| Compound | Symmetry | Method | Result |
|---|---|---|---|
| Cr2Nb3 | P4/mmm | SCAN | N(E) within ~0.2 eV of E_F 0.946 states/eV per atom |
| BeSiN2 (beryllium silicon nitride) | P3m1 | DFT-r2SCAN | energy relative to the Pca21 phase 66.78 meV atom⁻¹ |